Formula, Space group, expt., Method, Remark, Result
KRbCd2O3, R-3m, -, HSEsol, -, computed band gap 0.83 eV
MoO3-II, P21/m, MoO3 (Pnma): formation enthalpy = -180 kcal/mol, r2SCAN+rVV10, doubtful: it includes the strain energy of another functional's geometry, formation energy -2.11 eV/atom